| compound | space group | case | method | remark | heat of formation [eV/atom] | experiment |
|---|---|---|---|---|---|---|
| Li<sub>2</sub>Ca<sub>4</sub>HgCd | R-3m, #166 | - | DFT (PBE) | - | -0.27 | - |
| ordered Zr<sub>0.5</sub>Ti<sub>0.5</sub>Si<sub>2</sub> | Amm2, #38 | - | DFT (PBEsol) | - | -0.71 | - |
| CuGaSTe | Aem2 | - | DFT (PBE) | doubtful: it includes the strain energy of another functional's geometry | -0.33 | - |
| TaNbVSi<sub>6</sub> | P2, #3 | - | DFT-LDA | doubtful: it includes the strain energy of another functional's geometry | -0.56 | - |
| Pt<sub>3</sub>Cu | Pmmm, #47 | - | PET-OMat-S (machine-learned potential) | - | -0.07 | - |
| SnSi6C7 | R3m | - | DFT (PBEsol) | - | -0.04 | - |
| Ge<sub>2</sub>SbAuO<sub>5</sub> | P3m1, #156 | - | rev-vdW-DF2 | - | -0.76 | - |
| MnCo<sub>7</sub> | P4/mmm, #123 | - | DFT (PBE) | doubtful: it includes the strain energy of another functional's geometry | 0.07 | - |
| RbCuO | I4/mmm | started as I-4m2 | MACE-MPA-0 (machine-learned potential) | - | -1.05 | - |
| LaBa<sub>2</sub>NbO<sub>6</sub> | P4/mmm, #123 | - | SevenNet-l3i5 (machine-learned potential) | - | -2.78 | - |
| VCo<sub>2</sub>Pb | Fm-3m, #225 | - | PET-OMat-S (machine-learned potential) | - | 0.29 | - |
| AuNi3 | R-3m | - | DFT (PBEsol) | - | 0.18 | - |
| ordered WS<sub>1.5</sub>Se<sub>0.5</sub> | P3m1, #156 | - | DFT (PBEsol) | doubtful: it includes the strain energy of another functional's geometry | -0.83 | - |
| Mg7PbSe6Te2 | Amm2 | - | DFT (PBEsol) | - | -0.98 | - |
| Re2S3Se | P3m1, #156 | - | PBE+D3(BJ) | - | -0.33 | - |
| Ta<sub>2</sub>ReMoS<sub>8</sub> | Pmm2, #25 | - | DFT (PBE) | doubtful: it includes the strain energy of another functional's geometry | -0.83 | - |
| ordered Cd<sub>0.5</sub>Hg<sub>0.5</sub>Cl<sub>2</sub> | C2/m, #12 | - | r²SCAN+D3(BJ) | - | -1.11 | - |
| Pb<sub>2</sub>CrO<sub>4</sub> | I4<sub>1</sub>/acd, #142 | - | PBE+U | - | -1.67 | - |
| TaNbS<sub>2</sub>Te<sub>2</sub> | P3m1, #156 | - | r²SCAN+D3(BJ) | - | -0.84 | - |
| Ni<sub>2</sub>CuSn | Pm-3m, #221 | - | PET-OMat-S (machine-learned potential) | - | -0.03 | - |
| Sc<sub>2</sub>GaPAs<sub>2</sub> | P-6m2, #187 | - | SevenNet-l3i5 (machine-learned potential) | - | -0.59 | - |
| TaTi<sub>3</sub>Si<sub>4</sub> | Pm, #6 | - | r²SCAN+rVV10 | doubtful: it includes the strain energy of another functional's geometry | -0.74 | - |
| ZnSiO<sub>3</sub> | Pnma, #62 | - | r2SCAN meta-GGA | doubtful: it includes the strain energy of another functional's geometry | -2.29 | ZnSiO3 (phase not stated): formation enthalpy = -1260 kJ/mol, or -2.612 eV/atom (298 K) |
| IrP<sub>2</sub> | P2<sub>1</sub>/c, #14 | - | DFT (PBEsol) | - | -0.79 | - |
| BaAl<sub>2</sub>TiO<sub>6</sub> | R32, #155 | - | MS2 | doubtful: it includes the strain energy of another functional's geometry | -2.84 | - |
| RbPbBr<sub>2</sub>I | P4/mmm, #123 | - | DFT (PBE) | - | -1.25 | - |
| PbHfCSe | P3m1, #156 | - | PET-OMAD-S (machine-learned potential) | doubtful: it includes the strain energy of another functional's geometry | 0.07 | - |
| In<sub>4</sub>P<sub>3</sub>N | P-43m, #215 | - | DFT-LDA | - | -0.12 | - |
| Na<sub>2</sub>Li<sub>2</sub>OTe | R-3m, #166 | - | MACE-MPA-0 (machine-learned potential) | - | -0.96 | - |
| W<sub>3</sub>ReFe<sub>8</sub> | P3m1, #156 | - | DFT (PBE) | doubtful | -0.03 | - |
| InBN<sub>2</sub> | P-3m1, #164 | - | r²SCAN+rVV10 | doubtful | 0.26 | - |
| tetragonal CaTiO3 | I4/mcm | - | WC | doubtful: it includes the strain energy of another functional's geometry | -3.35 | CaTiO3 (Pnma): formation enthalpy = -1660.6 kJ/mol (298 K) |